- 3C-carborundum in F-43m, No. 216, nickel substituting for silicon (Ni_{Si}), 3C polytype, charge +1, spin 1/2, about C3v symmetry, nucleus: C with 3 Si at 1.89 to 1.91 Å and 1 Ni at 1.93 Å, 1.93 Å from the atom with the most spin, mean of 3 alike: PBEsol on HSE06 geometries isotropic ¹³C hyperfine coupling constant 3.51 MHz, ¹³C anisotropic hyperfine parameter b (A∥ = a + 2b) -2.53 MHz, Voronoi spin population of the atom 0.042 electrons
- amorphous In-Ga-Zn oxide (In:Ga:Zn = 1:2:1), O atom (bonded to 1 In, 1 Ga and 1 Zn; 2.64 Å from the defect) at interstitial H (charge -1; as a hydroxyl; nearest metals In at 2.5 Å, Zn at 2.6 Å, In at 2.7 Å, In at 2.7 Å and Zn at 2.8 Å): r2SCAN meta-GGA (remark: not checked against measurements; a learned potential made the glass; it may ionize in a larger cell; metals trap two of the electrons, and in HSE06 such forms are almost never as stable as charge +1; includes a lasting rearrangement of the glass; without the cell's charged background, about 0.2 eV higher per unit of positive charge; with the core hole its sign may differ) O 1s XPS binding energy shift (initial-state approximation) referenced to the mean of all O sites in the defect-free film -0.35 eV, initial-state O 1s core-level binding energy shift relative to the same atom in the defect-free structure 0.27 eV
- polar orthorhombic hafnium(IV) oxide in Pca21, No. 29, tungsten substituting for hafnium (W_{Hf}), overall spin moment 1 μB when the defect charge is -5, 0 μB when it is -6: HISS (remark: one charge is never the lowest (negative U); the same atoms are lower as another defect; an unsure charge correction; the host itself traps this carrier about as well; this method missed its lab check) (-5/-6) CTL above the VBM 6.64 eV, (-5/-6) CTL below the CBM 0.33 eV
- OH-terminated α-cristobalite SiO2(101) with 4.9 single Si-OH groups per nm², band of the bend of CH bonded to two C and Hf (mixed with the C-C stretch of CH bonded to two C and Hf; the 3rd highest in wavenumber of 6 such; 2 modes per cell) at the reacting site before the step O-Hf(C5H5)(NMe2)(OH)* + H2O → O-Hf(C5H5)(OH)2* + HNMe2 (earlier: HfCp(NMe2)3 binds at O-H and loses NMe2 as HNMe2, then H2O replaces the grafted group's NMe2 with OH, releasing HNMe2), cell covering 1.6 square nanometres: r2SCAN+rVV10 (remark: such values missed their lab check in r2SCAN+rVV10) ω_harm (intensity-weighted mean) 1081 cm^-1
- diffusion of the pair of substitutional Zn and a vacancy on Ni sites along the Σ3 (112)[1-10] symmetric tilt grain boundary in CsCl-type NiAl: RPBE (remark: not checked against measurements) energy of the defect at the boundary minus that of the same defect in bulk NiAl -0.47 eV
- amorphous In-Ga-Zn oxide (In:Ga:Zn = 2:1:3), O atom (bonded to 1 In, 1 Ga and 2 Zn; 2.70 Å from the defect) at an O vacancy holding one H (charge +1; as H on metal; the missing O was bonded to 3 In and 1 Zn; nearest metals In at 2.0 Å, Zn at 2.3 Å, In at 2.4 Å, In at 2.5 Å and Zn at 2.8 Å): r2SCAN meta-GGA (remark: not checked against measurements; a learned potential made the glass; without the cell's charged background, about 0.2 eV higher per unit of positive charge; with the core hole its sign may differ) O 1s XPS binding energy shift (initial-state approximation) referenced to the mean of all O sites in the defect-free film 0.51 eV, initial-state O 1s core-level binding energy shift relative to the same atom in the defect-free structure 0.07 eV
- bare zinc-blende ZnS(110), etch step *SH + *SH → *S + H2S(g) (H2S forming from SH and a neighbouring SH; once the site has reacted with 2 HCl), 1.22 nm² cell: r2SCAN+rVV10 (remark: not checked against measurements; a higher saddle may lie on the way; a spin crossing wasn't calculated; the initial surface may have a lower form; the path doesn't form the gaseous product; the saddle covers only a later part of the step) Ea 1.40 eV
- a-In–Ga–Zn–O with cation ratio In:Ga:Zn = 1:3:6, O atom (bonded to 1 In, 1 Ga and 2 Zn; 3.12 Å from the defect) at an O vacancy holding one H (charge +1; as H on metal; the missing O was bonded to 3 In and 1 Zn; nearest metals In at 2.2 Å, In at 2.5 Å, Zn at 2.5 Å, In at 2.5 Å and In at 3.0 Å): r2SCAN meta-GGA (remark: not checked against measurements; a learned potential made the glass; without the cell's charged background, about 0.2 eV higher per unit of positive charge; with the core hole its sign may differ) O 1s XPS binding energy shift (initial-state approximation) referenced to the mean of all O sites in the defect-free film 0.24 eV, initial-state O 1s core-level binding energy shift relative to the same atom in the defect-free structure 0.20 eV
- tungsten mononitride in Pm-3m, No. 221, interstitial chlorine diffusion, Cl on the N site with that atom kicked out in the ground state, at the highest saddle point for 3D diffusion, where Cl has 3 N and 2 W neighbors: r2SCAN meta-GGA d_min(Cl-N) 1.83 Å, d_min(Cl-W) 2.36 Å, d(Cl–nearest ideal N site) 1.17 Å
- elementary step AlF3* → AlF2* + F* on D0₂₃-type ZrAl3(110) with Al termination: RPBE//rev-vdW-DF2 (remark: this method puts whole depositions too far uphill) ΔE of reaction with adsorbates at infinite separation 0.27 eV
- diamond-cubic Ge in Fd-3m, P on Ge's site next to Sb on Ge's site, net spin 0 μB at charge +2 and 1 μB at charge +1: HISS (remark: one charge is never the lowest (negative U); the pair isn't bound at some charges; from an extrapolated curve; such barriers missed their lab check, and real ones can be far lower) height of the crossing point above the initial-state minimum in the configuration coordinate diagram, electron capture at q = +2 0.08 eV, ΔEb for e⁻ capture (Marcus), initial charge state +2 0.02 eV, Marcus hole-capture barrier, q = +1 0.12 eV
- am-Ga2O3, O atom (bonded to 2 Ga; 3.75 Å from the defect) at interstitial H (charge -1; as a hydroxyl; nearest metals Ga at 2.4 Å, Ga at 2.5 Å, Ga at 2.7 Å, Ga at 2.7 Å and Ga at 2.8 Å): r2SCAN meta-GGA (remark: such values missed their lab check; a learned potential made the glass; metals trap two of the electrons) nuclear quadrupole coupling constant C_Q of ¹⁷O -5.69 MHz, quadrupolar asymmetry 0.26
- cubic boron monoarsenide in F-43m, No. 216, arsenic-hydrogen pair (As_{B}–H_{i}), charge +1, C3v symmetry, local vibrational mode: the highest of 2, mainly a stretch of As-H: PBEsol at r2SCAN's lattice (remark: the cell may be too small) ω_harm (64-site cell, 1 k-point) 1909 cm^-1
- ordered Ga0.25Al0.75P in P-43m, No. 215, magnesium substituting for aluminum (Mg_{Al}), ordered compound, μi set to the pure elements: r2SCAN with HSE06 band edges (remark: not checked against measurements) energy of defect formation with the Fermi level at the gap centre 0.77 eV, favored charge state for the Fermi level at the gap center -1 e
- V diffusion in bulk hcp Ru: r2SCAN meta-GGA (remark: this method missed its lab check) activation energy for diffusion (including any defect formation energy) 4.96 eV
- Ce-substituted Pca2₁ Hf0.5Zr0.5O2, 12.5% of cation sites, coherent with the (001) plane of the polar phase at -2% biaxial strain, in its own most stable orientation, one SQS supercell (Hf14Zr14Ce4O64): r2SCAN meta-GGA (remark: not checked against measurements) film energy relative to the polar orthorhombic phase (Pca2_1) film -23.0 meV per formula unit
- H/Si(110) at a coverage of one H on every top-layer Si atom, etch step H2O2(g) → H2O (near the surface, with no covalent bond to it) + O (on the site's own Si and its neighbour Si), with the surface's Si-Si (the named bond) parted (the first reaction of H2O2 near the Si-Si chain bond of (*Si)(*SiH)Si(OH)2; once the site has reacted with 1 H2O), computational cell spanning 1.25 nm² in the surface plane: transition-state theory on rev-vdW-DF2//r2SCAN+rVV10 (remark: r2SCAN+rVV10 missed its lab check on barriers; another bond may react more easily) log₁₀ of the barrier-crossing rate (s⁻¹ per free site) from the gas phase at 25 °C and 1 Torr 0.8, log₁₀ of the barrier-crossing rate (s⁻¹ per free site) from the gas phase at 250 °C and 1 Torr 1.1, log₁₀ of the barrier-crossing rate (s⁻¹ per free site) from the gas phase at 600 °C and 1 Torr 1.5, log base 10 of the per-second reaction rate constant of the adsorbed species at 25 °C 3.2, log base 10 of the per-second reaction rate constant of the adsorbed species at 250 °C 7.1, log base 10 of the per-second reaction rate constant of the adsorbed species at 600 °C 9.4
- amorphous In-Ga-Zn oxide (In:Ga:Zn = 10:1:1), In atom (bonded to 6 O at 2.06 to 2.29 Å) (the higher in coupling of 2 such), defect-free, quenched sample 5: HSE06 on r2SCAN geometries (remark: such values missed their lab check, which had only other elements; a learned potential made the glass) ¹¹⁵In NQCC (C_Q) 190 MHz
- a-In–Ga–Zn–O with cation ratio In:Ga:Zn = 1:3:2, Ga atom (bonded to 4 O; 2.89 Å from the defect) at an O vacancy (charge 0; the missing O was bonded to 2 In and 1 Ga; nearest metals In at 1.3 Å, In at 1.8 Å, Ga at 2.9 Å, Zn at 3.3 Å and Zn at 3.5 Å): r2SCAN meta-GGA (remark: such values missed their lab check; a learned potential made the glass) NQCC C_Q for Ga-71 26.0 MHz, quadrupolar asymmetry 0.45
- β-Si3N4(0001) with NH2 at 6.0 × 10¹⁴ cm⁻² and NH at 6.0 × 10¹⁴ cm⁻², reaction N-SiH2(NEt2)* + NH2 → N-SiH2(NEtCHMe)* + NH3 (hydrogen abstraction by a radical; following N-H* + SiH2(NEt2)2 → N-SiH2(NEt2)* + HNEt2; the grafted Si is bonded to one NH of the surface), calculated in a cell of 1.50 square nanometers: HSE06-D3(BJ)//r2SCAN+rVV10 with a ωB97M-V cluster correction (remark: not checked against measurements) overall reaction energy ΔE (isolated reactants → isolated products) -0.77 eV, reaction energy ΔEr before product desorption, referenced to the separated reactants -0.91 eV, desorption energy E_des of the gaseous product 0.14 eV
- aluminium nitride in P63mc, No. 186, PKA on the Al sublattice, wurtzite, coordinated by 4 N, 192-atom supercell at 0 K, recoil direction about 3° from [0001] and 3° from the direction to a bonded neighbor, impact parameter 0.1 Å with the N atom 1.9 Å ahead, single trajectory at a recoil energy of 106 eV: HSE06 on r2SCAN geometries (remark: not checked against measurements) max. PE over trajectory frames (perfect lattice taken as zero) 74.22 eV
- freestanding Hf0.5Zr0.5O2 membrane with (-111) faces and 6 cation layers, derived from the monoclinic P21/c polymorph, Hf and Zr in alternate planes, with 2 H2O taken up on each face, doped with 1 Ti for Hf per 44 Å² cell, dopants in the outermost cation layer at the face with the higher vacuum level before doping: r2SCAN+rVV10 (remark: not checked against measurements) E_sol (from rutile TiO2, releasing m-HfO2) 0.166 eV per Ti
- OH adsorbed on hydroxylated α-Al2O3(1-102), with 4.1 terminal OH and 4.1 bridging OH per nm², coverage 0.82 per nm², intact: r2SCAN+rVV10 (remark: not checked against measurements; a bond of the surface opens) adsorption energy E_ads (negative = exothermic) -2.03 eV
- alpha-beryllium monoxide, vacancy-hydrogen pair (V_{O}–H_{i}), charge -1, Cs symmetry, local vibrational mode: the highest of 3: r2SCAN meta-GGA deuterium isotopic shift Δν in the harmonic approximation (D substituted for the defect H) -670.5 cm^-1, harmonic frequency ratio r = ω(H)/ω(D) for deuterium substitution of the defect's hydrogen 1.392
- perovskite SrTiO3 with 1 Na for Sr and 1 Ta for Ti in 8 formula units, one quasi-random cell, stress-free, space group Cm, pseudocubic axes a ≤ b ≤ c, single domain at 0 K and fixed strain: GGA-PBEsol (remark: the same calculation in r2SCAN+rVV10 missed its lab check; a very soft mode makes the permittivity uncertain along one axis; the cell is polar, so this may be a frozen ferroelectric's response; omits the quantum motion that keeps real SrTiO3 non-polar) smallest principal static dielectric constant εs,min 83.7, intermediate principal static relative permittivity 133, highest principal value of the static permittivity tensor 189
- clean RuO2(110), ordered monolayer of the thiol C8H18S (R-SH → RS* + H*, R = octyl, H* on a surface anion), 1-molecule cell, 2.55 molecules/nm²: rev-vdW-DF2 (remark: this kind of calculation missed its lab check; r2SCAN+rVV10's magnetism here may be an artefact; such changes were mostly too negative; without spin, though the layer may be magnetic) work function change upon coating -0.85 eV
- a (001) superlattice of perovskite SrTiO3 and SrZrO3, 1 and 3 cation planes in turn, stress-free, space group Pc, pseudocubic axes a ≤ b, single domain at 0 K and fixed strain: GGA-PBEsol (remark: not checked against measurements; the cell is polar, so this may be a frozen ferroelectric's response; its force constants are noisier than usual; omits the quantum motion that keeps real SrTiO3 non-polar) smallest principal static dielectric constant εs,min 36.0, intermediate principal static relative permittivity 36.5, highest principal value of the static permittivity tensor 57.3
- amorphous In-Ga-Zn oxide (In:Ga:Zn = 1:4:1), Ga atom (bonded to 4 O; 3.64 Å from the defect) at an O vacancy (charge 0; the missing O was bonded to 1 In, 1 Ga and 2 Zn; nearest metals Zn at 1.7 Å, In at 1.7 Å, Zn at 1.8 Å, Ga at 2.4 Å and Ga at 3.6 Å): HSE06 on r2SCAN geometries (remark: such values missed their lab check; a learned potential made the glass) NQCC C_Q for Ga-71 11.5 MHz
- the aqueous oxidation of the Si-Si bond of Si(SiH3)2F-SiH3 (a cluster model of silicon) by H2O2 with HCl, 3 further explicit waters, etchant at 1 mol/L, its parts already together, one-step oxidation: ωB97M-V/SMD//B3LYP-D4 (remark: this method missed its lab check) ΔEel(separated reactants → reactant complex) -47.7 kJ/mol, electronic energy of the transition state relative to the separated reactants (2 Si-O bonds form, Si-Si breaks, O-O breaks and 2 H transfers) 46.9 kJ/mol, ΔE_elec of the product complex vs. separated reactants -570.1 kJ/mol
- dissociation of adsorbed CCCHC(O)CO into adsorbed CCCHC(C)O and O on Rh(100): RPBE//rev-vdW-DF2 activation energy from the adsorbed reactant 1.17 eV
- amorphous Ga-Zn oxide (Ga:Zn = 2:1), Zn atom (neighbours O at 2.01, 2.07 and 2.21 Å; H at 1.63 and 1.79 Å; nearest metal Ga at 2.95 Å; 1.63 Å from the defect) at an O vacancy holding two H (charge 0; as two H on metals; the missing O was bonded to 2 Ga and 2 Zn; nearest metals Zn at 1.7 Å, Ga at 2.0 Å, Ga at 2.2 Å, Zn at 2.4 Å and Zn at 3.5 Å): HSE06 ΔSCF on r2SCAN geometries (remark: not checked against measurements; a learned potential made the glass) ΔEB(Zn 2p) with respect to the pristine-film Zn average 0.18 eV
- rutile titanium(IV) oxide in P42/mnm, No. 136, gallium-vacancy pair (Ga_{Ti}–V_{O}), charge 0, spin 1/2, about C1 symmetry, nucleus: Ti with 6 O at 1.84 to 2.06 Å, 2.82 Å from the atom with the most spin: DD-PBE0 on HSE06 geometries (remark: hardly checked against measurements for such a metal; the defect's images may have set the spin's place; much of the isotropic part may be the PAW potential's error; the orbital term is left out, and may be large) isotropic hyperfine parameter a for ⁴⁷Ti 4.36 MHz